Simulation summary

ZnMgO2 (P3m1, No. 156), biaxially strained by -1% in the (0001) plane by PBEsol → transverse elastic wave velocity in the polycrystal 3.127 km s⁻¹, Debye temperature ΘD from the average sound velocity 461.4 K
Rb4IF3 (Pm-3m, No. 221) by LDA → transverse elastic wave velocity in the polycrystal 1.673 km s⁻¹, Debye temperature ΘD from the average sound velocity 178.6 K